First-principles data

CoPtNi2Si4 (space group Amm2, orthorhombic), Amm2 order with 60% unlike pairs; hybrid DFT (HSE06) (remark: doubtful: it includes the strain energy of another functional's geometry); relative energy taking the I4mm atomic ordering with 100% unlike-species pairs as zero: -0.211 meV atom⁻¹